compound; space group; system; method; remark; result
(100)-oriented CaCu2GeSe4 surface; #121; 15.2 Å thin film; r2SCAN; -; electron affinity χ 3.89 eV
Sr4BiBr5; #12; -; HISS+SOC; -; calculated energy band gap 1.83 eV
V4O3F5; #44; -; r2SCAN; -; maximum local spin moment 1.942 μ_B
CsNa2Bi; #166; Bi_Na^{0} defect, relative to the pure elements, supercell of 32 atoms; HSE06; doubtful: it includes the strain energy of another functional's geometry; ΔEf 0.83 eV
TiCoSi; P-62m; Mg substituting for Co, 1 in 9; HSE06; -; density of states N(E) averaged over approximately EF ± 0.4 eV 0.319 states/eV per atom
(10-10)-oriented Sc3RhAl3Sn2 surface; #189; 6.0 Å thin film; HISS; -; density of states N(E) averaged over approximately EF ± 0.2 eV 0.423 states/eV per atom
Cs5HF4; I4/m; -; r2SCAN; -; volume 27.9 Å3/atom
L12 MnNi3; -; vanadium-for-Mn substitution, 1 out of 8; PBEsol; -; "density of states N(E) averaged over approximately EF ± 0.4 eV 1.050 states/eV per atom; spin polarization around the Fermi energy 16.02 %; maximum local spin moment 3.160 μ_B"
In6AlPAs6; #44; -; r2SCAN; -; "lattice parameter a 4.247 Å; b lattice parameter 29.84 Å; unit-cell parameter c 6.004 Å"
LiFeC2O6; #148; H_O defect, 1 out of 24; HSE06; not the ground state; "calculated largest gap near EF 1.337 eV; calculated electronic gap between occupied and empty levels 0.660 eV; total spin magnetic moment of the cell 19 μ_B; maximum local spin moment 4.229 μ_B"
Sr4Zn4BiAs3F4; #107; -; r2SCAN+D3(BJ); doubtful: it includes the strain energy of another functional's geometry; ΔHf -2.06 eV per atom
Na2AgP; #63; Pb_Na defect, 1 out of 16; r2SCAN; -; substitution energy 1.60 eV
cubic Rb2HgC4N4; -; P_C defect, 1 out of 16; DD-r2SCANH; doubtful; calculated largest gap near EF 4.769 eV
(010)-oriented ZrTiNbN3 surface; #15; 9.3 Å thin film; HSE06; doubtful: it includes the strain energy of another functional's geometry; surface formation energy 2.49 J/m²
KAt; Fm-3m; -; DD-RSH-CAM; -; "calculated largest gap near EF 5.316 eV; calculated electronic gap between occupied and empty levels 5.316 eV"
(11-20)-oriented MnPbTeO6 surface; #149; 5.1 Å thin film; r2SCAN; not the ground state; electron affinity χ 5.30 eV
CoPdPt2Se6; R-3; -; PET-OMat-S (machine-learned potential); -; Debye temperature derived from elastic moduli 184.2 K
(10-10)-oriented CoAuCu4Sn6 surface; #164; 7.1 Å thin film; HISS; -; work function Φ 4.28 eV
Ba4Rh2Ag; I-42d; Pt substituting for Ag, 1 in 4; r2SCAN; -; "lattice parameter a 9.792 Å; unit-cell parameter c 9.448 Å; ⟨d⟩ from the doped site to its 8 NNs 3.341 Å; volumetric strain based on volume per atom -1.597 %"
(010)-oriented Hf5C4N surface; #71; 6.9 Å thin film; HSE06; doubtful; work function Φ 3.32 eV
Hf2Ti2Al3; #65; Al_Hf^{0} defect, 28-site supercell; r2SCAN+SOC; -; density of states N(E) averaged over approximately EF ± 0.4 eV 0.595 states/eV per atom
Ti3Ag2; I4/mmm; Zn substituting for Ag, 1 in 18; r2SCAN+SOC; doubtful: it includes the strain energy of another functional's geometry; substitution energy -0.31 eV
(100)-oriented Fe5Co3 surface; #139; 4.0 Å thin film; PBEsol; -; work function Φ 4.89 eV
Ga6P4AsSb; #156; -; r2SCAN+D3(BJ); -; "calculated largest gap near EF 0.252 eV; calculated electronic gap between occupied and empty levels 0.252 eV"